Computed values

Ta₀.₉₅Si₀.₀₅Ox glass | r2SCAN+rVV10 (remark: a learned potential made the glass; this method failed its lab check; its conductivities tend to be low) | AF thermal conductivity at 600 K: 0.750 W/(m K)
amorphous Si50Ca27B14Y9 oxynitride with 39% N | r2SCAN with HSE06's shift (remark: a learned potential made the glass) | theoretical Tauc gap energy ET: 4.963 eV | n(633 nm): 1.792
silicon zirconium hafnium aluminum oxynitride glass (Si₀.₃Zr₀.₂₇Hf₀.₂₄Al₀.₁₉O₁.₁₃₈N₀.₅₁₁) | r2SCAN+rVV10 (remark: a learned potential made the glass) | harmonic cV at 500 K: 0.524 J/g·K | harmonic cV at 600 K: 0.549 J/g·K
amorphous Ge24As20Te56 | r2SCAN+rVV10 (remark: a learned potential made the glass) | material density: 5.261 g/cm3 | Young's modulus (Y): 20.914 GPa | ⟨CN⟩: 2.723 | mean nearest-neighbour bond distance: 2.627 Å | formation energy relative to the pure elements: 0.070 eV/atom
silicon aluminum oxynitride glass (Si₀.₆Al₀.₄O₁.₆₆₈N₀.₀₈₈) | r2SCAN+rVV10 (remark: a learned potential made the glass) | material density: 2.52 g/cm3
Y₀.₈₃Si₀.₁₇Ox glass | r2SCAN+rVV10 (remark: a learned potential made the glass) | material density: 4.75 g/cm3
Hf₀.₇₆Y₀.₁₈La₀.₀₆Ox glass | r2SCAN+rVV10 (remark: a learned potential made the glass) | Born effective charge averaged over Hf atoms: 4.96 e | Born effective charge averaged over La atoms: 4.32 e | Born effective charge averaged over O atoms: -2.52 e | Born effective charge averaged over Y atoms: 3.94 e
amorphous Al59Sr29Hf12 oxide | r2SCAN+rVV10 (remark: a learned potential made the glass; this method failed its lab check; its conductivities tend to be low) | AF thermal conductivity at 600 K: 0.954 W/(m K)
Si₀.₃₉Bi₀.₃₃Pb₀.₂₈Ox glass | r2SCAN+rVV10 (remark: a learned potential made the glass) | harmonic cV at 500 K: 0.341 J/g·K | harmonic cV at 600 K: 0.354 J/g·K
Al₀.₆Si₀.₂₂Ti₀.₁₈Ox glass | r2SCAN+rVV10 (remark: a learned potential made the glass) | material density: 3.054 g/cm3 | Young's modulus (Y): 107.273 GPa | average cation coordination: 4.541 | mean nearest-neighbour bond distance: 1.796 Å | formation energy relative to the pure elements: -3.146 eV/atom
amorphous W62Zn38 | DFT (r2SCAN) (remark: a learned potential made the glass; some cells are partly ordered) | harmonic cV at 500 K: 0.177 J/g·K | harmonic cV at 600 K: 0.178 J/g·K
B₀.₆₄Ca₀.₃₆Ox glass | DFT (r2SCAN) (remark: a learned potential made the glass) | static relative permittivity εr: 7.819